Computed values

1. Pd3Pb2Se2 (R-3m), Sn substituting for Pb (6-fold site), 1 in 8: PBEsol density of states within about 0.4 eV of the Fermi energy 0.399 states/eV per atom
2. rhombohedral Mg2Pt3Ga2 (R-3m, #166), neutral carbon interstitial defect, 28-atom simulation cell: r2SCAN+rVV10+SOC density of states within about 0.4 eV of the Fermi energy 0.281 states/eV per atom
3. triclinic AuSiAs (P1, #1), phosphorus-for-silicon substitution (site 2 of 2), on 1 of 12 sublattice sites: r²SCAN cell length a 4.806 angstrom, unit cell dimension b 4.836 angstrom, cell parameter along the c axis 6.237 angstrom, doped-site bond distance d_avg, averaged over the 4 nearest neighbours 2.376 angstrom, volume change per atom -0.214 %
4. MgLa2Pt3Zn4 (C222), Hg substituting for Zn (site 1 of 3), 1 in 12: r2SCAN+SOC (remark: doubtful: it includes the strain energy of another functional's geometry) energy of substitution 0.49 eV
5. trigonal HfPd2P2 (P-3m1, #164): r2SCAN-L heat of formation -0.73 eV per atom
6. orthorhombic MgCd2S3 (Cmc2_1, #36), (100) slab, film 18.4 angstroms in thickness: WC ionization energy 6.14 eV
7. NaLi3C2O6 (P-3m1): r²SCAN (remark: doubtful: the cell and its end members may not have kept one structure) mixing energy relative to Na2CO3 and Li2CO3 in the P63/mmc structure 38.32 meV per atom
8. tetragonal LaNi4Ge2 (I4/mcm, #140), (101) slab, film 5.2 angstroms in thickness: HSE06 theoretical bandgap energy 0.00 eV
9. orthorhombic Ga3AlP3As (Pmm2, #25), (100) slab, film 9.7 angstroms in thickness: PBEsol E_surf 0.87 J m⁻²
10. SrCa2Pt (Pnma), neutral Sr vacancy, 32-atom cell: PBEsol theoretical E_gap (HOMO-LUMO) 0.000 eV
11. monoclinic CaCr2O6 (C2/m, #12): SCAN maximum site-projected spin moment 1.057 μ_B
12. tetragonal Cu4Zn4Al (I4/mmm, #139): r²SCAN density of states within about 0.2 eV of the Fermi energy 0.217 states/eV per atom
13. tetragonal Mn5FeCo4 (P4/mmm, #123): MEAM (force field) volume 11.5 Å³/atom
14. orthorhombic CoNiAs (Pnma, #62), (010) slab, film 3.5 angstroms in thickness: PBEsol work function 4.66 eV
15. tetragonal Sc2Au3Ag (P4mm, #99), (110) slab, film 12.4 angstroms in thickness: r2SCAN+SOC work function 4.23 eV
16. hexagonal KZnP (P6_3/mmc, #194), (11-20) slab, film 10.1 angstroms in thickness: r²SCAN ionization energy 4.04 eV
17. hexagonal Mg14ZnSi (P-6m2, #187): TASK density of states within about 0.4 eV of the Fermi energy 0.308 states/eV per atom
18. monoclinic Ba6PtS5 (C2/m, #12), neutral sulfur vacancy (site 3 of 3), 36-atom supercell, referenced to the pure elements: SOGGA (remark: doubtful: it includes the strain energy of another functional's geometry) E_form 4.29 eV
19. rhombohedral In4GaAl2As7 (R3m, #160), neutral indium vacancy (site 3 of 4), 42-atom supercell, referenced to the pure elements: HSE06 (remark: doubtful: it includes the strain energy of another functional's geometry) E_form 3.90 eV
20. Fe6B2Ge (Immm), Al substituting for B (next to 1 B and 8 Fe), 1 in 8: PBEsol+DMFT largest screened d-shell local moment in the paramagnetic phase 1.550 μ_B, largest instantaneous d-shell magnetic moment 2.200 μ_B
21. fluorite-type purple plague, cadmium-for-aluminum substitution, on 1 of 16 sublattice sites: LDA (remark: doubtful: it includes the strain energy of another functional's geometry) energy of substitution 0.89 eV
22. tetragonal CaPb4S5 (I4/m, #87), neutral interstitial lead, 30-atom supercell, referenced to the pure elements: PET-OMat-S (machine-learned potential) E_form 2.98 eV
23. tetragonal Np2Rh2In (P4/mbm, #127): PBEsol volume 19.9 Å³/atom
24. Mg3Y3Pd2Au, (10-10) thin film, thickness t ≈ 13 Å (ordered-cell indices), Sc substitution at the outermost Y sites: HSE06 work function 3.34 eV
25. tetragonal PtS (platinum(II) sulfide) (P4_2/m, #84), magnesium-for-platinum substitution (site 3 of 3), on 1 of 16 sublattice sites: HSE06 (remark: doubtful: it includes the strain energy of another functional's geometry) energy of substitution -1.47 eV
26. Mg2Cd3S3Se2 (Imm2), (100) surface, 6.2 Å film: AM05 E_surf 0.48 J m⁻²
27. orthorhombic NaCuZrTe3 (Pnma, #62), (001) slab, film 10.8 angstroms in thickness: HSE06 theoretical bandgap energy 0.89 eV
28. Sr6SeTe5 (C2/m), (010) surface, 13.9 Å film: GW (G0W0 from PBEsol) theoretical lowest direct band-gap energy E_dir 3.058 eV
29. Hf2TiPd4As4 (P1), neutral Hf-on-As antisite (next to 2 Hf, 4 Pd and 2 Ti), 33-atom cell, from the pure elements: HSE06 (remark: doubtful: it includes the strain energy of another functional's geometry) E_form 1.13 eV
30. tetragonal Cs2PbCrCl6 (I4/m, #87), bismuth-for-lead substitution, on 1 of 4 sublattice sites: HSE06 density of states within about 0.4 eV of the Fermi energy 0.102 states/eV per atom, near-E_F spin polarization 94.85 %, total magnetic moment per cell 17 μ_B, maximum site-projected spin moment 3.736 μ_B
31. β-KP2SbSe6, neutral phosphorus vacancy (site 2 of 2), 40-atom supercell, referenced to the pure elements: LDA (remark: doubtful: it includes the strain energy of another functional's geometry) E_form 1.79 eV
32. L12 VCo3, (111) slab, film 4.0 angstroms in thickness: PBEsol+SOC (remark: doubtful) density of states within about 0.2 eV of the Fermi energy 0.981 states/eV per atom, maximum site-projected spin moment 1.161 μ_B, magnitude of the largest atomic orbital magnetic moment 0.048 μ_B